Simulation summary

PBEsol gives alpha-PbO2-type tin(IV) oxide a formation energy of -1.75 eV per atom. In experiments on SnO2 (tetragonal, P42/mnm), the formation enthalpy is -581 kJ/mol, or -2.01 eV/atom (293 K).
PBEsol predicts that C2 Si1 Zr1 (space group P63mc, no. 186) has a formation energy of 0.00 eV per atom.
HSE06 gives Al1 Ir4 Ti5 (space group P4/mmm, no. 123) a formation energy of -0.80 eV per atom.
PBEsol gives Zr2PdSi2 (space group C2/m) a formation energy of -1.02 eV per atom.
PBEsol gives SrCuOF (space group P4/nmm) a formation energy of -2.07 eV per atom.
HSE06+D3(BJ) predicts that Mo1 Nb1 S4 (space group Pmmn, no. 59) has a formation energy of -1.16 eV per atom.
HSE06 gives ZrCo4Al5 (space group P4/mmm) (remark: doubtful: it includes the strain energy of another functional's geometry) a formation energy of -0.45 eV per atom.
vdW-DF-cx predicts that Al2 In1 (space group P-3m1, no. 164) (remark: doubtful: it includes the strain energy of another functional's geometry) has a formation energy of 0.14 eV per atom.
r2SCAN predicts that Ga2 In1 N2 Sb1 (space group P3m1, no. 156) (remark: doubtful: it includes the strain energy of another functional's geometry) has a formation energy of 0.00 eV per atom.
PET-OMat-S (machine-learned potential) gives ordered Zn0.5Cd0.5Te0.5Se0.5 (space group P4/mmm, no. 123) a formation energy of -0.29 eV per atom.
r²SCAN+D3(BJ) gives C10H6F6N2O2 (space group P-1, no. 2) (remark: doubtful: it includes the strain energy of another functional's geometry) a formation energy of -0.75 eV per atom.
MS1 gives In3Se (space group I4/mmm) (remark: doubtful: it includes the strain energy of another functional's geometry) a formation energy of -0.04 eV per atom.